Task: estimate the HSE06 result for a germanium-on-nitrogen substitution (Ge_N) in Al1 N1 (in its lowest form at each charge) (remark: not checked against measurements).
Answer: lowest diagonal component of the elastic dipole tensor in its principal axes, for charge state -1 and a Fermi level at the valence band edge (positive if it swells the crystal) 19.0 eV, median eigenvalue of Pij for q = -1 and EF = Ev (positive = lattice expansion) 31.1 eV and elastic dipole tensor, max. principal value (q = -1, EF at VBM, > 0 for expansion) 31.1 eV

Task: estimate the DD-r2SCAN result for Be on Si's site in diamond cubic Si in Fd-3m (in its lowest form at each charge).
Answer: lowest diagonal component of the elastic dipole tensor in its principal axes, for charge state -1 and a Fermi level at the valence band edge (positive if it swells the crystal) -8.6 eV, median eigenvalue of Pij for q = -1 and EF = Ev (positive = lattice expansion) -1.7 eV and elastic dipole tensor, max. principal value (q = -1, EF at VBM, > 0 for expansion) -1.7 eV

Q: What does r2SCAN give for a mercury-on-hafnium substitution (Hg_Hf) in monoclinic HfO2 in P21/c, no. 14 (in its lowest form at each charge) (remark: the supercell may bias an open shell's anisotropy; not checked against measurements)?
A: The lowest diagonal component of the elastic dipole tensor in its principal axes, for charge state -1 and a Fermi level at the valence band edge (positive if it swells the crystal) is 6.9 eV, the median eigenvalue of Pij for q = -1 and EF = Ev (positive = lattice expansion) is 12.1 eV and the elastic dipole tensor, max. principal value (q = -1, EF at VBM, > 0 for expansion) is 14.2 eV.

Task: estimate the r2SCAN result for interstitial N next to interstitial O in 4H-SiC in P63mc (in its lowest form at each charge) (remark: not checked against measurements).
Answer: lowest diagonal component of the elastic dipole tensor in its principal axes, for charge state +2 and a Fermi level at the valence band edge (positive if it swells the crystal) 12.0 eV, median eigenvalue of Pij for q = +2 and EF = Ev (positive = lattice expansion) 14.0 eV and elastic dipole tensor, max. principal value (q = +2, EF at VBM, > 0 for expansion) 48.4 eV